First-principles data

AlN(10-10), with one OH on each top Al and one H on each top N, after replacing 6.5 OH per nm² by F, 0.93 nm² surface cell
functional: r²SCAN+rVV10
remark: the starting surface has a lower form
vacuum-referenced VBM of the slab's upper half: -8.53 eV
LUMO level of the upper half of the slab relative to vacuum: -2.80 eV

initially bare amorphous Al2O3, after adsorbing 0.9 HCl per nm², 1.11 nm² cell
functional: HSE06//r²SCAN+rVV10
remark: a rebuilt layer, which a real surface needn't reach; one patch of a glass that a learned potential made
vacuum-referenced VBM of the slab's upper half: -8.29 eV
LUMO level of the upper half of the slab relative to vacuum: -2.88 eV

initially bare Si0.5Ge0.5(100), with buckled dimers (p(2×2)), after adsorbing 3.3 Br per nm², 1.23 nm² surface cell
functional: r²SCAN+rVV10
remark: one random arrangement of the alloy; this method missed its lab check on level shifts
vacuum-referenced VBM of the slab's upper half: -5.78 eV
LUMO level of the upper half of the slab relative to vacuum: -5.21 eV

rearranged bare (010)-oriented beta-Ga2O3 surface that has adsorbed 7.3 × 10¹⁴ HCl molecules/cm², 1.37 nm² surface cell
functional: r²SCAN+rVV10
remark: a rebuilt layer, which a real surface needn't reach
vacuum-referenced VBM of the slab's upper half: -8.25 eV
LUMO level of the upper half of the slab relative to vacuum: -4.24 eV

reconstruction of the clean β-phase Si3N4 (0001) face, with 2.0 N removed per nm² and 3 F put in place of each, 1.50 nm² surface cell
functional: HSE06//r²SCAN+rVV10
remark: a rebuilt layer, which a real surface needn't reach
vacuum-referenced VBM of the slab's upper half: -7.99 eV
LUMO level of the upper half of the slab relative to vacuum: -2.11 eV

hydroxylated α-quartz SiO2(0001) (9.7 geminal silanols per nm²) with 0.7 OH per nm² exchanged for F, 1.44 nm² surface cell
functional: r²SCAN+rVV10
vacuum-referenced VBM of the slab's upper half: -8.20 eV
LUMO level of the upper half of the slab relative to vacuum: -1.92 eV

rearranged configuration of the OH-covered amorphous InGaZnO4 surface after exchange of 6.9 OH groups per nm² for F, 1.16 nm² surface cell
functional: r²SCAN+rVV10
remark: one patch of a glass that a learned potential made
vacuum-referenced VBM of the slab's upper half: -8.28 eV
LUMO level of the upper half of the slab relative to vacuum: -5.96 eV

initially bare anatase TiO2(101), after replacing 3.4 O per nm² by 2 Br each, 1.16 nm² cell
functional: r²SCAN+rVV10
vacuum-referenced VBM of the slab's upper half: -7.51 eV
LUMO level of the upper half of the slab relative to vacuum: -6.04 eV